## aqueous conversion of [VOF2(H2O)3]⁺ (distorted octahedral, singlet) to [VOF2(H2O)2]⁺ (square pyramidal, singlet), balanced by liquid water
LC-ωPBE-D3(BJ)/SMD//B3LYP-D4 with no outer waters results
remark: not checked against measurements
change in standard Gibbs free energy at 25 °C: 6.0 kJ mol⁻¹

## aqueous conversion of [Ru(SO4)2(H2O)4]⁻ (octahedral, doublet, ligand bound by 2 sulfuryl O) to [Ru(SO4)2(H2O)3]⁻ (octahedral, doublet, ligand bound by 3 sulfuryl O), balanced by liquid water; ligand, in any protonation state: sulfate
ωB97M-V/SMD//B3LYP-D4 with no outer waters results
remark: not checked against measurements
change in standard Gibbs free energy at 25 °C: 15.2 kJ mol⁻¹

## aqueous conversion of [ZnF(H2O)5]⁺ (octahedral, singlet) to [ZnF(H2O)3]⁺ (tetrahedral, singlet), balanced by liquid water
PBE0-D3(BJ)/SMD//B3LYP-D4 with no outer waters results
remark: not checked against measurements
change in standard Gibbs free energy at 25 °C: 8.1 kJ mol⁻¹

## aqueous conversion of [Ru(HO2)(OH)(H2O)4]²⁺ (octahedral, triplet, ligand bound by 1 O, protonated at O) to [Ru(HO2)(OH)(H2O)4]²⁺ (octahedral, singlet, ligand bound by 1 O, protonated at O), ligand, in any protonation state: peroxide
r2SCAN-D4/SMD//B3LYP-D4 with no outer waters results
remark: not checked against measurements
change in standard Gibbs free energy at 25 °C: 7.0 kJ mol⁻¹

## aqueous conversion of [Hg(C2H3O2)(H2O)3]⁺ (roughly trigonal bipyramidal, singlet, ligand bound by 2 carboxyl O) to [Hg(C2H3O2)(H2O)4]⁺ (square pyramidal, singlet, ligand bound by 1 carboxyl O), balanced by liquid water; ligand, in any protonation state: acetate
PBE0-D3(BJ)/SMD//B3LYP-D4 with no outer waters results
remark: not checked against measurements
change in standard Gibbs free energy at 25 °C: 6.2 kJ mol⁻¹

## aqueous conversion of [Fe(C2H4O7P2)(H2O)4]²⁻ (octahedral, quintet, ligand bound by 2 phosphoryl O, protonated at alcohol O) to [Fe(C2H5O7P2)(OH)(H2O)]²⁻ (tetrahedral, quintet, ligand bound by 2 phosphoryl O, protonated at alcohol O and phosphoryl O), balanced by liquid water; ligand, in any protonation state: 1-hydroxyethane-1,1-diphosphonate
r2SCAN-D4/SMD//B3LYP-D4 with no outer waters results
remark: not checked against measurements
change in standard Gibbs free energy at 25 °C: 3.7 kJ mol⁻¹

## the aqueous conversion of [TiO(C2H4NO2)(OH)2(H2O)]⁻ (distorted octahedral, singlet, ligand bound by 1 amine N and 1 carboxyl O) to [TiO(C2H4NO2)(OH)2]⁻ (square pyramidal, singlet, ligand bound by 1 amine N and 1 carboxyl O), balanced by liquid water; ligand, in any protonation state: glycinate
ωB97M-V/SMD//B3LYP-D4 with no outer waters results
remark: not checked against measurements
change in standard Gibbs free energy at 25 °C: -5.1 kJ mol⁻¹

## aqueous conversion of [In(C6H4O2)(H2O)4]⁺ (octahedral, singlet, ligand bound by 2 phenolic O) to [In(C6H5O2)(OH)(H2O)3]⁺ (octahedral, singlet, ligand bound by 1 phenolic O and 1 phenolic OH, protonated at coordinated phenolic O), balanced by liquid water; ligand, in any protonation state: catecholate
r2SCAN-D4/SMD//B3LYP-D4 with no outer waters results
remark: not checked against measurements
change in standard Gibbs free energy at 25 °C: 25.6 kJ mol⁻¹

## aqueous conversion of [Cu(C5H7NO4)(H2O)]⁻ (distorted T-shaped, singlet, ligand bound by 1 amine N and 1 carboxyl O) to [Cu(C5H7NO4)(H2O)2]⁻ (T-shaped, singlet, ligand bound by 1 amine N), balanced by liquid water; ligand, in any protonation state: L-glutamate
LC-ωPBE-D3(BJ)/SMD//B3LYP-D4 with no outer waters results
remark: not checked against measurements
change in standard Gibbs free energy at 25 °C: 12.7 kJ mol⁻¹

## aqueous conversion of [MnCl(OH)(H2O)4] (octahedral, sextet) to [MnCl(OH)(H2O)3] (trigonal bipyramidal, sextet), balanced by liquid water
PBE0-D3(BJ)/SMD//B3LYP-D4 with no outer waters results
remark: not checked against measurements; a structure keeps a stray imaginary mode
change in standard Gibbs free energy at 25 °C: -17.3 kJ mol⁻¹

## aqueous conversion of [Ru(NH3)(OH)4(H2O)] (octahedral, triplet) to [Ru(NH3)(OH)4] (trigonal bipyramidal, singlet), balanced by liquid water
ωB97M-V/SMD//B3LYP-D4 with 12 explicit outer waters and a learned potential's vibrations results
remark: not checked against measurements; unsure by about 10 kJ/mol
change in standard Gibbs free energy at 25 °C: 37.0 kJ mol⁻¹

## aqueous conversion of [TiO(CHO2)(OH)(H2O)3] (distorted octahedral, singlet, ligand bound by 1 carboxyl O) to [Ti(CH2O2)(OH)4] (trigonal bipyramidal, singlet, ligand bound by 1 carboxyl O, protonated at carboxyl O), balanced by liquid water; ligand, in any protonation state: formate
LC-ωPBE-D3(BJ)/SMD//B3LYP-D4 with no outer waters results
remark: not checked against measurements
change in standard Gibbs free energy at 25 °C: 2.6 kJ mol⁻¹